When F6 Hf1 Na1 Rb1 in P3̄1c is calculated with DFT-r2SCAN, the mean Bader basin volume (Rb) is 27.8 Å³, the mean Bader basin volume (Na) is 8.2 Å³, the mean Bader basin volume (Hf) is 9.8 Å³ and the mean Bader basin volume (F) is 18.3 Å³.

We ran DFT-r2SCAN on As2 Ba1 Li1 Rh2 in P3̄m1 and found that its electrons per atom (filled shells, Ba 5p) is 6.0, its band centre from the Fermi level (filled shells, Ba 5p) is -13.68 eV, its electrons per atom (filled shells, Rh 4d) is 8.5, its band centre from the Fermi level (filled shells, Rh 4d) is -2.66 eV, its electrons per atom (filled shells, As 4s) is 1.7 and its band centre from the Fermi level (filled shells, As 4s) is -11.58 eV.

When Mo1 S2 Se2 Ta1 in P6̄m2 is calculated with r2SCAN+rVV10, the plasma frequency is 1.89 eV, the rms Fermi velocity is 2.74 ×10⁵ m/s, the resistivity times mean free path is 40.8 ×10⁻¹⁶ Ω m², the lowest plasma frequency is 0.92 eV, the highest plasma frequency is 2.23 eV and the resistivity times mean free path along best axis is 29.4 ×10⁻¹⁶ Ω m².

When BaPt2Zn3 in P6/mmm is calculated with DFT-r2SCAN, the interband ε2 (0.5 eV) is 53, the interband ε2 (0.75 eV) is 32, the interband ε2 (1 eV) is 26, the interband ε2 (1.25 eV) is 18, the interband ε2 (1.5 eV) is 13 and the interband ε2 (2 eV) is 8.1.